Calculations on gaseous InH3(AsH3)⁻ (doublet, rearranged, anion of: (arsine)trihydridoindium) with ωB97X-D3(BJ) yield a minimum In-H distance of 1.771 Å and an internuclear separation R(In–As) of 3.916 Å.